Simulation summary

monoclinic Rb2NpSnSe4 [P2/m]; r2SCAN+rVV10; electric field gradient V_zz at Sn: 1.98 ×10²¹ V/m²; tin electric field gradient (EFG) asymmetry parameter: 0.02